DFT-r2SCAN run on BGa₂In₃Sb₆ (P3m1), -1% (112̄0) biaxial strain finished: energy relative to the unstrained cell = 1.833 meV/atom, mean in-plane stress, positive in tension = -0.996 GPa
DFT-PBEsol run on C₆FeMnN₆Rb₂ (Fm3̄m) finished: bulk modulus = 91 GPa
DFT-HSE06 run on Ni₆Pd₃Pt (Cm), Cm ordering, 41% unlike pairs finished: density of states within about 0.4 eV of the Fermi level = 0.281 states/eV per atom, spin polarisation near the Fermi level = -22.38 %, largest spin moment on one atom = 1.308 μB
DFT-r2SCAN run on ordered La₂PtPdAs₁.₅P₀.₅ (C2), -2% (001) biaxial strain finished: lattice constant a = 8.523 Å, lattice constant b = 14.76 Å, lattice constant c = 9.281 Å, density = 9.057 g/cm³, mean distance to the nearest neighbour = 2.671 Å, shortest distance from As to its first shell of neighbours = 2.478 Å
DFT-PBEsol run on Al₅CoNi₃Pt (I4mm), +1.5% (001) biaxial strain finished: density of states within about 0.4 eV of the Fermi level = 0.518 states/eV per atom, energy relative to the unstrained cell = 1.458 meV/atom, mean in-plane stress, positive in tension = 1.193 GPa
DFT-PBEsol run on ordered RbCuS₀.₅Te₀.₅ (Amm2) finished: volume = 33.4 Å³ per atom
vdW-DF2 run on MnN2Se2 (P-3m1), -1.5% biaxial strain in the (0001) plane finished: theoretical band gap = 0.00 eV
HSE06+D3 run on Ga2IBr (C2/m), -2.4% biaxial strain in the (001) plane finished: volume = 35.2 Å³ per atom